Simulation summary

Within ωB97M-V//r2SCAN+rVV10, the reaction [C5H9O2]* + Ru(EtCp)2 → EtCp* + [C5H9O2]Ru(EtCp) (Ru(EtCp)2 = bis(ethylcyclopentadienyl)ruthenium) at a full inhibitor layer of pivalic acid (bound by tBuCOOH + OH* → C5H9O2* + H2O; 2.8 per nm²) on amorphous SiO$_2$ surface with an OH density of 4.1 nm⁻² (1.45 nm² cell) (remark: not checked against measurements; from a constrained structure, not a true saddle; one patch of a glass that a learned potential made; the slab has a lower form) is found to have a ΔE‡ relative to the separated reactants of 3.98 eV and an activation barrier relative to the adsorbed state of 4.79 eV.